[PBE] EuOs4B4 [P42/n]: magnetic moment = 0.00 μB/atom